r2SCAN run on In₄AsP₃S₈Se₈ (C2, No. 5) finished: hole effective mass (harmonic mean over directions) = 0.776 m0
HSE06 run on In₈N₂AsP₃Sb₂ (C2, No. 5) finished: calculated direct gap E_g,dir = 0.334 eV